Simulation summary

r2SCAN meta-GGA run on Na4SiGeSO5 [Cm] (remark: doubtful: it includes the strain energy of another functional's geometry) finished: mixing enthalpy with respect to Cm Na4SiGeO6 and Cm Na4SiGeS6 = 78.29 meV/atom